DFT results

otherwise saturated Cl/Si(001)-(2×1) surface, reaction I* + H* → HI(g) (recombinative desorption) at the two atoms of one dimer (Si-I and Si-H), 2.36 nm² surface cell by HSE06-D3(BJ)//r2SCAN+rVV10 with a ωB97M-V cluster correction (remark: r2SCAN+rVV10 missed its lab check on barriers; the saddle may be that of another motion) → activation energy E_a 2.46 eV, reverse barrier from the adsorbed products 0.09 eV, overall barrier for reaction and desorption, taken as the largest uphill energy difference from any earlier to any later state 3.19 eV